- reaction 3 MoO2Cl2(g) + 4 NH3(g) → Mo(s) + 2 MoOCl3(g) + 2 H2(g) + 2 N2(g) + 4 H2O(g): optB88-vdW//rev-vdW-DF2 (remark: this method missed its lab check, putting depositions too far uphill) electronic reaction energy 4.11 eV, reaction free energy with each gas at 1 bar (200 °C) 1.50 eV, reaction free energy with each gas at 1 bar (300 °C) 1.06 eV, reaction free energy with each gas at 1 bar (400 °C) 0.61 eV
- reaction ScCp3(g) + SiHCl3(g) + 5/2 H2(g) → ScSi(s) + 3 CpH(g) + 3 HCl(g): rev-vdW-DF2 (remark: this method missed its lab check, putting depositions too far uphill) electronic reaction energy 3.79 eV, reaction free energy with each gas at 1 bar (200 °C) 2.57 eV, reaction free energy with each gas at 1 bar (300 °C) 2.29 eV, reaction free energy with each gas at 1 bar (400 °C) 2.03 eV
- reaction 5 Ti(C6H6)2(g) + 3/2 Si3H8(g) → Ti5Si3(s) + 10 C6H6(g) + 3 H2(g) + 3/2 SiH4(g): rev-vdW-DF2 (remark: this method missed its lab check, putting depositions too far uphill) electronic reaction energy -6.47 eV, reaction free energy with each gas at 1 bar (200 °C) -11.08 eV, reaction free energy with each gas at 1 bar (300 °C) -12.03 eV, reaction free energy with each gas at 1 bar (400 °C) -12.96 eV
- the reaction Ru(C6H6)(chd)(g) + 12 NH3(g) → Ru(s) + 12 HCN(g) + 19 H2(g), chd: 1,3-cyclohexadiene: RPBE//rev-vdW-DF2 (remark: this method missed its lab check, putting depositions too far uphill) electronic reaction energy 23.08 eV, reaction free energy with each gas at 1 bar (200 °C) 6.98 eV, reaction free energy with each gas at 1 bar (300 °C) 4.55 eV, reaction free energy with each gas at 1 bar (400 °C) 2.06 eV
- 5 Mo(C6H6)2(g) + 3/2 Si2H6(g) → Mo5Si3(s) + 10 C6H6(g) + 9/2 H2(g): optB88-vdW//rev-vdW-DF2 (remark: this method missed its lab check, putting depositions too far uphill) electronic reaction energy -11.07 eV, reaction free energy with each gas at 1 bar (200 °C) -16.38 eV, reaction free energy with each gas at 1 bar (300 °C) -17.46 eV, reaction free energy with each gas at 1 bar (400 °C) -18.53 eV
- the reaction Mo(CO)6(g) + 4 Si2Cl6(g) → MoSi2(s) + 6 SiCl4(g) + 6 CO(g): rev-vdW-DF2 (remark: this method missed its lab check, putting depositions too far uphill) electronic reaction energy 3.32 eV, reaction free energy with each gas at 1 bar (200 °C) -1.46 eV, reaction free energy with each gas at 1 bar (300 °C) -2.36 eV, reaction free energy with each gas at 1 bar (400 °C) -3.23 eV
- reaction 27 HfSi(s) + Hf(CH3O)(MeCp)2(CH3)(g) → 27/2 HfSi2(s) + 1/2 HfO2(s) + 14 HfC(s) + 10 H2(g): RPBE//rev-vdW-DF2 (remark: this method missed its lab check, putting depositions too far uphill) electronic reaction energy -2.41 eV, reaction free energy with each gas at 1 bar (200 °C) -9.72 eV, reaction free energy with each gas at 1 bar (300 °C) -10.68 eV, reaction free energy with each gas at 1 bar (400 °C) -11.70 eV
- reaction Ni(Me-amd)2(g) + 2 Al(CH3)3(g) → Ni(s) + 2 Al(Me-amd)(CH3)2(g) + C2H6(g), Me-amd: N,N'-dimethylacetamidinate: RPBE//rev-vdW-DF2 (remark: this method missed its lab check, putting depositions too far uphill) electronic reaction energy -4.20 eV, reaction free energy with each gas at 1 bar (200 °C) -3.79 eV, reaction free energy with each gas at 1 bar (300 °C) -3.73 eV, reaction free energy with each gas at 1 bar (400 °C) -3.67 eV
- reaction Ru(Me-amd)2(CO)2(g) + Al(CH3)3(g) → RuAl(s) + 7/2 C2H4(g) + 4 HCN(g) + 2 CO(g) + 9/2 H2(g), Me-amd: N,N'-dimethylacetamidinate: r2SCAN+rVV10//rev-vdW-DF2 (remark: this method missed its lab check, putting depositions too far uphill) electronic reaction energy 11.14 eV, reaction free energy with each gas at 1 bar (200 °C) 1.87 eV, reaction free energy with each gas at 1 bar (300 °C) 0.25 eV, reaction free energy with each gas at 1 bar (400 °C) -1.38 eV
- reaction Ir(cod)Cp(g) + 1/2 CH3OH(g) → Ir(s) + cod(g) + CpH(g) + 1/2 HCHO(g), cod: 1,5-cyclooctadiene: RPBE//rev-vdW-DF2 (remark: this method missed its lab check, putting depositions too far uphill) electronic reaction energy 0.15 eV, reaction free energy with each gas at 1 bar (200 °C) -0.85 eV, reaction free energy with each gas at 1 bar (300 °C) -1.04 eV, reaction free energy with each gas at 1 bar (400 °C) -1.23 eV
- reaction 22 TiSi(s) + Ti(N(CH3)2)4(g) → 11 TiSi2(s) + 8 TiC(s) + 4 TiN(s) + 12 H2(g): rev-vdW-DF2 (remark: this method missed its lab check, putting depositions too far uphill) electronic reaction energy -8.99 eV, reaction free energy with each gas at 1 bar (200 °C) -17.62 eV, reaction free energy with each gas at 1 bar (300 °C) -18.85 eV, reaction free energy with each gas at 1 bar (400 °C) -20.09 eV
- reaction Ru(acac)2(CO)2(g) + 3 [AlH(CH3)2]2(g) → RuAl6(s) + 2 CH3CCC(CH3)O(g) + 2 CO(g) + H2(g) + 10 CH3(g) + 2 CH4(g) + 2 H2O(g), acac: acetylacetonate: r2SCAN+rVV10//rev-vdW-DF2 (remark: this method missed its lab check, putting depositions too far uphill) electronic reaction energy 21.12 eV, reaction free energy with each gas at 1 bar (200 °C) 9.69 eV, reaction free energy with each gas at 1 bar (300 °C) 7.54 eV, reaction free energy with each gas at 1 bar (400 °C) 5.41 eV